Calculations on Ni3PtAu2Cu9 [No. 8] with HISS yield a calculated band gap of 0.00 eV.
Calculations on CuS2O7 [P-1] with HSE06 yield a calculated band gap of 4.01 eV.
With HISS, we obtain for LaYSbP [No. 160] a calculated band gap of 0.00 eV.
With HSE06+D3(BJ), we obtain for Hf2TaSe6 [No. 148] (+1.6% equibiaxial strain in (0001), other strain components zero) a calculated band gap of 0.00 eV.
Calculations on Mg2HgBeTe4 [No. 156] with HSE06 yield a calculated band gap of 1.63 eV.
Calculations on Sc6WO12 [R-3] (+2.4% biaxial strain in the (0001) plane, other dimensions held) with DSH yield a calculated band gap of 5.41 eV.
With GFN1-xTB (tight binding), we obtain for Ti2Si5C7 [R3m] (-2.25% biaxial strain in the (0001) plane, other dimensions held) a calculated band gap of 0.34 eV.
Calculations on YScGaN3 [No. 44] with HSE06 yield a calculated band gap of 2.01 eV.
Calculations on AuPd2CuSn2 [P3m1] with HSE12 yield a calculated band gap of 0.00 eV.
Calculations on C4H6N4O3S2 [No. 2] (under 4 GPa) with DD-r²SCANH yield a calculated band gap of 5.54 eV.
With WC, we obtain for Fe2Ga [P-3m1] a calculated band gap of 0.00 eV.
Calculations on C4Cl3CoO4Si [R3] (at 3 GPa) with rVV10 yield a calculated band gap of 3.44 eV.